| Formula | Space group | System | Method | Remark | Result |
|---|---|---|---|---|---|
| CuPN2 | I-42d | Ge on the N site, 5% Ge doping | HLE17 | - | total magnetic moment per cell 1.015 μ_B; largest single-site spin moment (m_max) 0.240 μ_B |
| Ga5Zn2Ag4 | C2/m | (001) face, film 12.6 angstroms in thickness | r2SCAN+SOC | - | workfunction 4.40 eV |
| Fe3Co2Pt7Ni2 | P4/mmm | - | DFT (LDA) | - | density of states within about 0.4 eV of the Fermi energy 1.229 states/eV per atom; spin polarization near the Fermi level -23.88 %; largest single-site spin moment (m_max) 2.722 μ_B |
| NiSrGe2 | Cmcm | (001) face, film 4.2 angstroms in thickness | N12 | doubtful: it includes the strain energy of another functional's geometry | E_surf 0.95 J/m^2 |
| Sc3P2 | Pnma | As substituting for P (8-fold site), 12.5% As | DFT-r2SCAN | - | density of states within about 0.4 eV of the Fermi energy 0.683 states/eV per atom |
| AgCuMgGeO4 | I-4 | - | rSCAN | doubtful: it includes the strain energy of another functional's geometry | energy relative to the composition-weighted average of MgAg2GeO4 and MgCu2GeO4 in their I-4 forms 9.940 meV per atom |
| Ni4Rh | I4/m | - | DFT (LDA) | - | magnetization M 0.67 μ_B/atom |
| Fe4TaHf5 | P4/mmm | (110) face, film 6.6 angstroms in thickness | DFT-r2SCAN | - | density of states within about 0.2 eV of the Fermi energy 0.941 states/eV per atom; spin polarization near the Fermi level -22.37 %; largest single-site spin moment (m_max) 2.346 μ_B |
| WNb4C2N3 | P3m1 | - | PET-OMat-S (machine-learned potential) | - | compression modulus 298 GPa |
| Rb3FrSe2 | P-4m2 | neutral Rb-site vacancy (site 1 of 3), 24-site supercell | MS-B86bl | - | total magnetic moment per cell 0.994 μ_B; largest single-site spin moment (m_max) 0.098 μ_B |
| Cu6CaO8 | Fm-3m | Fe on the Cu site, 1 in every 24 substituted | DFT-r2SCAN | - | mean dopant-site bond length (CN = 4) 1.834 angstrom |
| Zr5Hf3N8 | R-3m | Ta on the Zr site (site 3 of 3), 1 in every 10 substituted | DFT-PBEsol | - | density of states within about 0.4 eV of the Fermi energy 0.308 states/eV per atom |
| Ba2SrCa | R3m | - | DFT-r2SCAN | - | enthalpy of formation 0.05 eV/atom |
| RhTa2Zr2 | I4/mmm | (110) face, film 4.7 angstroms in thickness | BEEF-vdW | - | workfunction 4.26 eV |
| Ga2PdY | Cmcm | (010) face, film 5.0 angstroms in thickness | DFT-r2SCAN | - | workfunction 3.40 eV |
| Ti3Ru2Pt | P4/mmm | (101) surface, 8.8 Å film | DFT-HSE06 | doubtful: it includes the strain energy of another functional's geometry | E_surf 2.53 J/m^2 |